| crystal | symmetry | case | functional | remark | result |
|---|---|---|---|---|---|
| [Mo(NH3)(H2O)5]³⁺ in aqueous solution | - | six-coordinate octahedral, total spin 3/2 | B3LYP-D4/C-PCM with no outer waters | - | d(O–H) of the most positively charged hydrogen 0.974 angstrom; ZPE correction 427.1 kJ/mol; coordination number of molybdenum 6 |
| unsupported ultrathin film of rutile-phase TiO2 (P42/mnm) consisting of 5 cation planes parallel to (100) | - | unpassivated | one-shot HSE06 on r²SCAN+rVV10 orbitals and geometries | not checked against measurements; these methods wrongly put other TiO2 phases below rutile | energy relative to bulk rutile (P42/mnm) 266.7 meV per cation |
| hydrogen segregated at the Ru(0001)∥Ta-terminated WC-type TaN(0001) coincidence interface | - | area per solute 1.01 nm², supercell with 16:13 surface cells, rotation angle 13.9°, in-plane strains in TaN of 2.2% and 2.2% | r²SCAN | not checked against measurements; an idealized interface, with no sites tried inside the TaN | E_seg at the most stable segregation site, relative to an interstitial site in bulk Ru (negative if bound) -0.55 eV |
| periodic (001) heterostructure of rutile-structured TiO2 and SiO2 | - | layers alternately 2 and 2 cation planes thick, unstressed P-421m cell, parent rutile coordinate system with a ≤ b | r²SCAN+rVV10 | this method missed its lab check; functionals disagree on whether it's polar; undoped rutile TiO2 comes out much too soft | soft-mode frequency ω_s in the a direction 68 cm-1; polar soft-mode frequency ω_SM along b 68 cm-1; wavenumber of the soft transverse optical phonon polarised along c 391 cm-1; fractional soft-mode contribution to ε_ion along a 0.94; Δε_soft/ε_ion along b 0.94; soft-mode fraction of the ionic dielectric constant along c 0.88 |
| Ni-substituted polar orthorhombic HfO2 with Ni on 3.12% of cation sites and 1.56% of the O sites vacant to compensate it | - | fully relaxed at zero stress, one Hf31NiO63 special quasirandom structure, uniform switching path that exchanges the polar and spacer layers | r²SCAN+rVV10 | not checked against measurements | energy difference between the reversed and initial states at fixed dopant positions 19.8 meV per formula unit; P_sp (half the switching charge along c) 50.5 μC cm⁻² |
| gamma-InSe | - | Sn_Se, at the 3a Wyckoff position with 3 In nearest neighbours, average distance 2.65 Å | r²SCAN+rVV10 | - | net atomic charge of Sn from Bader analysis, defect charge state -1 -0.01 e; net atomic charge of Sn from Bader analysis, defect charge state -2 0.00 e |
| transfer of the cyclic ligand from Ru(cyclo[C(CHCH3)CHCHCHCH])* to the Al-terminated RuAl(100) surface, leaving a bare Ru adatom | - | - | harmonic transition-state theory on r²SCAN+rVV10//rev-vdW-DF2 | the same calculation in rev-vdW-DF2 missed its lab check on barriers; DFT didn't follow the whole path; the saddle is mainly another motion than the bond's breaking | log10 of the forward rate constant in s⁻¹ at 200 °C -0.4; log10 of the forward rate constant in s⁻¹ at 300 °C 2.0; log10 of the forward rate constant in s⁻¹ at 400 °C 3.7; common logarithm of the rate constant of the back reaction in s⁻¹ per site, at 300 °C and unit coverages 8.4 |
| the aqueous oxidation of the Si-Ge bond of SiH2(GeH3)-GeH3 (a cluster model of SiGe) by H2O2 with HF | - | 3 further explicit waters, etchant at 1 mol/L, its parts already together, one-step oxidation | ωB97M-V/C-PCM//B3LYP-D4 | this method missed its lab check | G(reactant complex) − G(separated reactants) at 25 °C 43.6 kJ/mol; Gibbs energy of the transition state relative to the separated reactants (Si-O forms, Ge-O forms, Si-Ge breaks, O-O breaks and 4 H transfers, 25 °C) 140.2 kJ/mol; ΔG of the product complex vs. separated reactants (25 °C) -390.4 kJ/mol |
| aluminum nitride (AlN) | - | O_N-B_Al associate, charge +1, Cs symmetry, local vibrational mode: the 2nd highest of 2 | r²SCAN | may lie within the host's longitudinal optical band | Δω_harm (¹¹B→¹⁰B at defect B) 27.5 cm-1 |
| CuAu-I Ga0.5Al0.5As | - | Er_Ga, atomically ordered alloy | r²SCAN with HSE06 band edges | - | only thermodynamically stable charge state 0.00 e |
| B- and P-doped silica glass with B:P:Si = 3:2:14 (simulated as Si28B6P4O75) | - | reaction B-O + HCl → B-Cl + H-O of one molecule with one B-O bond, at one 1.37 Å bond chosen for a low-energy saddle point, where the B under attack has 3 O neighbours and the leaving O has 1 B and 1 Si, its other bond lying at 118° to this one | r²SCAN+rVV10 | the glass is a bond-switching model | change in zero-point energy on forming the prereaction complex from the gas-phase molecule and the empty glass 0.06 eV |
| the reaction SiHCH3* → SiCH3* + H* on Co(0001) | - | - | optB88-vdW//rev-vdW-DF2 | not checked against measurements | reaction energy with each species adsorbed separately -0.22 eV |
| wurtzite AlN:O with 6.25% anion-site substitution and 2.08% of cation sites vacant for charge compensation | - | Al47N45O3 cell, film with (0001) orientation at -2% equibiaxial strain | LDA | the same calculation in r2SCAN+rVV10 missed its lab check | kt² 4.6 % |
| gas-phase dissociative ionization e⁻ + ScCl2(OEt) → ScCl(OEt)⁺ + Cl + 2 e⁻ | - | - | ωB97M-V//ωB97X-D3(BJ) | not checked against measurements | thermodynamic threshold energy at 0 K 11.52 eV |
| methylated amorphous SiO2 (a model of SiOCH), with 2.8 Si-CH3 and 1.4 OH per nm² | - | reaction Si(OH)(OtBu)3 → C12H27O4Si* + H* (by O-H scission, opening one of the surface's Si-O bonds; Si(OH)(OtBu)3 = tris(tert-butoxy)(hydroxy)silane), 1.45 nm² cell, gas at 10 Pa | transition-state theory on r²SCAN+rVV10 | this method missed its lab check on sticking probabilities; a lower path may exist; one patch of a glass that a learned potential made; the slab may have a lower form; with estimated vibrations | log10 of the net rate per site in s⁻¹ at 150 °C, ignoring competing reactions -8.8; log10 of the net rate per site in s⁻¹ at 250 °C, ignoring competing reactions -8.0; log10 of the net rate per site in s⁻¹ at 350 °C, ignoring competing reactions -7.4; log10 of the net rate per site in s⁻¹ at 450 °C, ignoring competing reactions -6.9 |
| bixbyite In2O3 | Ia-3 | F_i, charge 0, spin 1/2, about C1 symmetry, nucleus: In with 6 O at 2.11 to 2.24 Å, 4.64 Å from the atom with the most spin | HSE06 | - | e²Qq/h of ¹¹⁵In 113 MHz; EFG asymmetry parameter η 0.89; N↑ − N↓ in the atom's Voronoi cell 0.000 electrons; integrated s spin density inside the atomic PAW sphere -0.001 electrons; d-projected spin magnetization within the atom's PAW sphere 0.001 electrons |
| clean Ge(100)-p(2×2) surface with asymmetric dimers | - | C atom (bonded to 3 H and C) of intact adsorbed EtSH, surface concentration Γ = 0.78 nm⁻² | HSE06 ΔSCF on r²SCAN+rVV10 geometries | not checked against measurements | C 1s CLS (reference: C bonded to 3 H and C in gas-phase C2H5SH) -0.68 eV |
| glassy InGaZnO4 | - | O atom (neighbours Ga at 1.84 Å (which has 4 O), Ga at 1.87 Å (5 O), In at 2.09 Å (5 O); 2.75 Å from the defect) at an O vacancy holding one H (charge +1; as H on metal; the missing O was bonded to 1 In, 1 Ga and 1 Zn; nearest metals Ga at 2.0 Å, In at 2.3 Å, Zn at 2.5 Å, Ga at 2.8 Å and Ga at 3.2 Å) | r²SCAN ΔSCF | not checked against measurements; a learned potential made the glass; without the cell's charged background, about 0.2 eV higher per unit of positive charge | oxygen 1s core-level binding energy minus its mean value in the film without defects 0.35 eV |
| diffusion of the Ni vacancy along the coincidence interface of NiAl(110) with Ru(0001) | - | 8:15 lattice match, 30° rotation, strains of -0.2% and -2.2% in Ru | r²SCAN | this method missed its lab check; an idealized interface | [001] migration barrier 2.09 eV |
| wurtzite Al0.75Sc0.25N doped with Ti (12.5% of cation sites), charge-compensated by cation vacancies (4.17% of cation sites) | - | zero external stress, random alloy modelled by one Al28Sc12Ti6N48 SQS, no domain walls | PBEsol | the same calculation in r2SCAN+rVV10 missed its lab check; functionals disagree widely | d33,f with in-plane substrate clamping, along c 35.22 pm/V |
| breaking of the Si-N bond of the SiN_x model cluster Si(NHSiH3)(NH2)2-NH2 by the HF/H3O⁺ pair in water | - | 3 extra explicit H2O, [preassociated etchant] = 1 M, associative mechanism | ωB97M-V/SMD//B3LYP-D4 | this method missed its lab check | G(reactant complex) − G(separated reactants) at 25 °C -35.1 kJ/mol; G(TS1) − G(separated reactants) for Si–O formation at 25 °C -27.5 kJ/mol; Gibbs free energy of the first intermediate (adduct) relative to the separated reactants at 25 °C -54.9 kJ/mol; G_rel of intermediate 2 (adduct, 25 °C, reference: reactants at infinite separation) -83.7 kJ/mol; G_rel of the 3rd TS (2 H transfers, T = 25 °C, separated reactants as reference) -67.0 kJ/mol; Gibbs free energy change for forming the third intermediate (adduct) from the isolated reactants at 25 °C -100.7 kJ/mol |
| gaseous ZrCp(NMe2)2 | - | name: (cyclopentadienyl)bis(dimethylamido)zirconium | ωB97M-V//ωB97X-D3(BJ) | - | Zr 4d component of the MO emptied upon vertical ionization 75 %; Zr 5s component of the MO emptied upon vertical ionization 16 %; C 2p component of the MO emptied upon vertical ionization 5 %; hole-orbital RMS radius (vertical ionisation) 1.7 angstrom |
| CH2C(O)O adsorbed on Mo(321) | - | - | optB88-vdW//rev-vdW-DF2 | the same calculation in rev-vdW-DF2 missed its lab check | formation energy (gas-phase references: CH4, H2O, H2) 0.28 eV |
| Si on S's site in free-standing monolayer 1T-SnS2 | - | - | dielectric-dependent range-separated hybrid r²SCAN | the same atoms are lower as another defect; such values missed their lab check | ε(+2/+1) − E_v 1.62 eV; E_c − ε(+2/+1) 1.97 eV; defect level ε(+2/+1) with respect to the vacuum level -6.41 eV; ε(+1/0) − E_v 1.84 eV; donor ionization energy (+1/0) 1.75 eV; defect level ε(+1/0) with respect to the vacuum level -6.19 eV |